DFT results

formula	symmetry	system	functional	remark	result
an extra Ni atom in amorphous SnO2	-	mean over cells' lowest sites	DD-PBE0 on r²SCAN geometries	not checked against measurements; a learned potential made the glass; charge or spin leaves the guest in some cells; an electronic state is unsure	transition level above valence band (+3/+2) 1.59 eV
Aurivillius-phase SBT	Cmc21	zinc substituting for bismuth	HSE	the host's gap is unsure; not checked against measurements	transition level above valence band (+2/-1) 1.11 eV; transition level below conduction band (+2/-1) 2.65 eV
Al8SbAs7	F-43m	interstitial Mg, an ordered alloy	HSE	a lower state may be missing; the guest may have taken a host atom's site; this method missed its lab check	transition level above valence band (+2/0) 1.36 eV; transition level below conduction band (+2/0) 0.30 eV
α-calcium fluoride	-	oxygen substituting for fluorine, spin magnetic moments of 1 and 0 μB in charge states 0 and -1, respectively	r²SCAN	this method missed its lab check	transition level above valence band (0/-1) 3.07 eV; transition level below conduction band (0/-1) 4.96 eV
AlGa7As8	F-43m	molybdenum substituting for gallium, ordered alloy, Wyckoff position 4a, coordinated by 4 As at an average distance of 2.46 Å	HSE	spin-orbit coupling matters here, and is left out; less sure for a partly filled d or f shell	transition level above valence band (+1/0) 0.95 eV; transition level below conduction band (+1/0) 0.53 eV; transition level above valence band (0/-1) 1.19 eV; transition level below conduction band (0/-1) 0.29 eV
monoclinic ZrO2	P21/c	Au on Zr's site, net spin 0 μB at charge +1 and 1 μB at charge 0	r²SCAN	one charge is never the lowest (negative U); this method missed its lab check	transition level above valence band (+1/0) 0.71 eV; transition level below conduction band (+1/0) 3.44 eV
zinc-blende ZnS	-	phosphorus substituting for zinc	HSE	a charge may not be stable; the host's gap may be too narrow	transition level above valence band (-1/-2) 3.23 eV; transition level below conduction band (-1/-2) 0.15 eV
hafnia	P42/nmc	gadolinium substituting for hafnium	DD-RSH-CAM	set by a bond between the host's own atoms, which hardly bind the guest; this method missed its lab check; 4f levels left out	transition level above valence band (+1/-1) 2.14 eV; transition level below conduction band (+1/-1) 5.21 eV
bixbyite yttria	-	nickel substituting for yttrium, on Y bonded to 6 O at 2.28 Å on average, magnetization 2 μB per cell at charge -1 and 1 μB per cell at charge -2, not the lowest-energy form at charge -1	HISS	this method missed its lab check	transition level above valence band (-1/-2) 5.08 eV; transition level below conduction band (-1/-2) 1.34 eV
Al7ScN8	Cm	boron substituting for nitrogen, ordered alloy, Wyckoff position 2a, coordinated by 4 Al at an average distance of 1.94 Å	r²SCAN with HSE06 band edges	an unsure finite-size correction; the host's gap may be too narrow	transition level above valence band (+6/+5) 0.72 eV; transition level below conduction band (+6/+5) 4.62 eV; transition level above valence band (+5/+4) 1.14 eV; transition level below conduction band (+5/+4) 4.21 eV
H interstitial within a freestanding 1T-ZrSe2 monolayer	-	-	rev-vdW-DF2	a shallow level, mostly set by the cell's size; depends on the cell's size; the same atoms are lower as another defect; one charge is never the lowest in HSE06 (negative U); such values missed their lab check	transition level above valence band (0/-1) 0.14 eV; transition level below conduction band (0/-1) 0.31 eV; transition level relative to the vacuum level (0/-1) -5.62 eV
4H-silicon carbide	-	complex formed by phosphorus substituting for silicon and vanadium substituting for silicon, lowest-energy configuration for each charge state	DD-r²SCAN	not checked against measurements	transition level above valence band (+1/0) 1.60 eV; pressure coefficient of the transition level's height above the valence band (+1/0) 14 meV/GPa; pressure coefficient of the transition level's depth below the conduction band (+1/0) -11 meV/GPa